Computed values

Crystal	Symmetry	System	Functional	Remark	Result
protonolysis reaction PtF6(g) + H2O2(g) → Pt(OOH)F5(g) + HF(g)	-	-	ωB97X-D3(BJ)	-	ΔS‡(298 K, 1 bar) from separated reactants on the triplet surface -115.8 J/(mol K); ZPE correction to ΔH‡ (triplet surface, relative to separated reactants) -3.3 kJ mol⁻¹
h-BN	P63/mmc	Mg on B's site next to interstitial H, at the measured lattice, charge -1, spin 1/2, about Cs symmetry, nucleus: N with 1 H at 1.02 Å, 2 B at 1.44 Å and 1 Mg at 2.17 Å, 3.69 Å from the atom with the most spin	HSE06	this charge is never the stable one	isotropic hyperfine parameter A_iso of ¹⁴N 8.40 MHz; nitrogen-14 anisotropic hyperfine parameter (A∥ − a)/2 1.49 MHz; quadrupolar coupling constant CQ for nitrogen-14 -1.57 MHz; asymmetry parameter of the electric-field-gradient (EFG) tensor 0.78; atomic spin population (Voronoi partitioning) 0.028 electrons; s contribution to the site's PAW-sphere spin magnetisation 0.003 electrons
loss of one Cl atom from adsorbed SiCl2F to the surface, forming SiClF* and Cl*, on Si-terminated Mo5Si3(110)	-	-	rev-vdW-DF2	-	silicon-chlorine distance in the activated complex (bond being broken) 2.49 Å; magnitude of the imaginary frequency at the transition state in the rigid-slab approximation 24 cm-1; net QTAIM charge on the adsorbate in the transition state -0.57 e; zero-point energy correction to the forward activation energy -0.02 eV
the reaction Ti(CH3CH(CH3)O)4* → Ti(CH3CH(CH3)O)3(CH3C(CH3)O)* + H* on Si/Ti-terminated Ti5Si3(0001)	-	-	harmonic transition-state theory on rev-vdW-DF2	this method missed its lab check on barriers; the program warned about an electronic state	200 °C forward rate constant, log10(k/s⁻¹) 8.6; 300 °C forward rate constant, log10(k/s⁻¹) 9.4; 400 °C forward rate constant, log10(k/s⁻¹) 9.9; log10 of the backward rate constant in site⁻¹ s⁻¹ at 300 °C and unit coverages 4.9; log₁₀ of the surface reaction probability per collision from the gas phase at 300 °C 0.0
4H-SiC	P63mc	Cl on C's site next to vanadium (V, which isn't a vacancy) on Si's site, 4H polytype, charge +3, spin 1/2, on the quasi-cubic site of C and the quasi-cubic site of Si, about Cs symmetry, nucleus: V with 4 C at 1.88 to 2.22 Å, 1 Cl at 2.47 Å and 3 Si at 2.57 to 2.62 Å, part of the defect and with the most spin	r2SCAN on HSE06 geometries	transition-metal guests' couplings missed their lab check; the orbital term is left out, and may be large	isotropic ⁵¹V hyperfine coupling constant -61.1 MHz; dipolar ⁵¹V hyperfine coupling T (A∥ = a_iso + 2T) -78.2 MHz
gaseous Y(NH2)(OEt)2⁻	-	doublet, anion of: amidodiethoxoyttrium	ωB97X-D3(BJ)	-	zero-point energy 4.400 eV
bare Cu(110)	-	band of the symmetric Cu-O stretch of O bonded to two Cu and Mo (one mode per cell) at the reacting site after the step MoO2Cl2 → MoO2Cl* + Cl*, 1.1 nm² cell	rev-vdW-DF2	such values missed their lab check in r2SCAN+rVV10; the product may have lower forms	wave number (harmonic) 294 cm-1
BP/MoSSe bilayer with BP on top and MoSSe ordered Se-Mo-S from the bottom, in AbA Ac stacking	-	stacking notation starts at the bottom, capitals mark anions, common in-plane lattice imposed on the layers	r2SCAN+rVV10	not checked against measurements	relative stacking energy (reference: AbA Ba) 26.95 meV per unit cell; interlayer separation measured between the facing planes of atoms 3.744 Å; potential step (top vacuum minus bottom vacuum) -611.6 mV
wurtzite gallium nitride	P63mc, hexagonal	Fe_Ga-S_N, charge 0, Cs symmetry, atom: the defect's S, with 3 Ga and 1 Fe as neighbours	r2SCAN	-	on-site IFC along the stiffest principal axis (rest of the lattice fixed) 17.4 eV/Å²; on-site force constant along the intermediate principal axis (all other atoms fixed) 16.6 eV/Å²; on-site IFC (softest axis, other atoms fixed) 15.4 eV/Å²
wet-etch step in which H3PO4 in water breaks the Sn-O bond of the SnO2 cluster model Sn(OH)3-OSn(OH)3	-	1 further explicit water, 1 mol/L etchant, metal-first pathway (the new group binds the metal first)	ωB97M-V/SMD//B3LYP-D4	this method missed its lab check; rough, as its top isn't a saddle; the metal has fewer neighbors than in many solids, so may react far more easily than its film; the metal may hold too few waters; ωB97M-V's barriers on metals are below measured ones; forms with a further bridge, which can be much lower, were left out	ΔG‡ at 25 °C (maximum rise in G from the reactants or any prior on- or off-path minimum) 48.4 kJ mol⁻¹; log10(k_Eyring/s⁻¹) per bond at 25 °C with 1 mol/L etchant 4.3
Mo	Im-3m	Ru-H pair (Ru on Mo's site and interstitial H), 108-site supercell, 3.61 Å apart, sharing 1 host neighbour, H beside 4 Mo	r2SCAN	-	relaxation volume change ΔV_rel on pairing 0.0 Å^3; maximum host-atom displacement 0.08 Å; Ru Bader charge -0.83 e; d_min(Ru-Mo) 2.74 Å; off-center displacement of Ru 0.02 Å; H Bader charge -0.53 e
single Mo atom on suspended single-layer 1T-SnS2 with one V_S in the top face	-	-	rev-vdW-DF2 on r2SCAN+rVV10 geometries	not checked against measurements; a trap on the path costs more to leave; from below, a trap on the path costs more to leave	penetration barrier from above, relative to the landing site 1.09 eV; energy barrier for penetration through the sheet from below, measured from the landing site 1.58 eV
F-43m GaAs containing 3.4×10²⁰ cm⁻³ of Tl_Ga defects (1.56% of Ga sites)	-	periodic dopants in the neutral charge state, lattice vectors of the r2SCAN-relaxed undoped host, spin-orbit effects omitted	LAK on r2SCAN geometries	the same calculation in HSE06 missed its lab check	calculated doping-induced change in the separation of the host-like conduction and valence band edges -0.029 eV
β-Si3N4(0001) with 6.0 NH2/nm² and 6.0 NH/nm²	-	band of the antisymmetric Hf-N stretch of NH2 bonded to Hf (2 modes per cell) at the reacting site before the step N-H* + N-Hf(NH2)3* → (N)2Hf(NH2)2* + NH3 (earlier: HfCl4 binds at N-H and loses Cl as HCl, then NH3 replaces the grafted group's Cl with NH2, releasing HCl (three times)), cell covering 1.5 square nanometres	PBEsol	not checked against measurements; less sure, as it couples to atoms that were held; rough, from few k-points	absolute IR intensity A per cell (E ∥ surface, both directions summed) 240 km/mol
single-electron reduction of the [TiCl3(H2O)3]⁺ cation to its neutral form in water	-	-	PBE0-D3(BJ)/SMD//B3LYP-D4 with 12 explicit outer waters	the method's mean absolute error on like measurements is 0.19 V	E⁰ vs. standard hydrogen electrode 0.57 V
gaseous Si(CH2SiMe3)F3	-	name: trifluoro(trimethylsilylmethyl)silane	binary-encounter-Bethe (BEB) theory on G0W0 levels//ωB97X-D3(BJ)	this method missed its lab check	maximum total electron ionization cross section σ_max 20.5 Å²